HISS gives a Sn-for-Al substitution in Al3Pt2Y (P-3m1) (substituted fraction x = 1/27) a density of states N(E) averaged over approximately EF ± 0.4 eV of 0.285 states/eV per atom.
HSE06 predicts that a Hg-for-Au substitution in L12 CuAu3 (8.33% Hg doping) has a density of states N(E) averaged over approximately EF ± 0.4 eV of 0.228 states/eV per atom.
rVV10 predicts that a neutral Ge interstitial in LaGeI (P-3m1) (24-atom cell) has a density of states N(E) averaged over approximately EF ± 0.4 eV of 0.336 states/eV per atom.
HISS gives InGeGaTe3 (Fmm2) a density of states N(E) averaged over approximately EF ± 0.4 eV of 0.266 states/eV per atom.
PBEsol predicts that Ni4PdPt3 (P4mm) has a density of states N(E) averaged over approximately EF ± 0.4 eV of 1.485 states/eV per atom, a spin polarisation in the vicinity of the Fermi level of -40.83 % and a largest on-site spin moment of 0.816 Bohr magnetons.
r²SCAN+D3(BJ)-ATM gives the neutral Ir vacancy (site 4 of 5) in Ir12Hf3Sc (P4/mmm) (simulation box of 32 atoms) a density of states N(E) averaged over approximately EF ± 0.4 eV of 0.781 states/eV per atom.
TM gives SnZrS3Se (Cm) a density of states N(E) averaged over approximately EF ± 0.4 eV of 0.153 states/eV per atom.
PBEsol predicts that a Sc-for-Ti substitution (next to 1 Ge, 6 Ni and 4 Si) in Ni4Ti4GeSi3 (Pm) (25% Sc doping) has a density of states N(E) averaged over approximately EF ± 0.4 eV of 0.645 states/eV per atom.
SCAN gives SrMgAl3 (I-4m2) a density of states N(E) averaged over approximately EF ± 0.4 eV of 0.279 states/eV per atom.
HISS gives a P-for-C substitution (next to 3 Hf and 3 Ti) in Ti2WHfC4 (R-3m) (substituted fraction x = 1/16) (remark: doubtful: the cells may differ in a second way, such as a distortion that only some of them made, so their differences needn't come from the stated change) a density of states N(E) averaged over approximately EF ± 0.4 eV of 0.141 states/eV per atom.
PBEsol predicts that a Pt-for-Pd substitution (9-fold site) in Pb2Pd3Te2 (Pmmn) (substituted fraction x = 1/12) has a density of states N(E) averaged over approximately EF ± 0.4 eV of 0.330 states/eV per atom.
SOGGA gives fluorite-type Sn2Pt (Fm-3m) a density of states N(E) averaged over approximately EF ± 0.4 eV of 0.366 states/eV per atom.
r2SCAN gives CuTi3 (P4/mmm) (remark: doubtful: the average over energy may be far from the value at the Fermi level itself, and can even change the other way) a density of states N(E) averaged over approximately EF ± 0.4 eV of 0.965 states/eV per atom.
r2SCAN predicts that a neutral Ti-on-Mo antisite (site 4 of 4) in TiMo7 (P4/mmm) (32-atom cell) has a density of states N(E) averaged over approximately EF ± 0.4 eV of 0.560 states/eV per atom.
HSE06 gives the neutral Si vacancy (site 2 of 6) in SnSi6C2Ge5 (P1) (simulation box of 28 atoms) a density of states N(E) averaged over approximately EF ± 0.4 eV of 0.160 states/eV per atom.
PBEsol gives Mg substituting for Bi in SrPd2Bi (R-3m) (1 in 8) (remark: doubtful) a density of states N(E) averaged over approximately EF ± 0.4 eV of 0.454 states/eV per atom.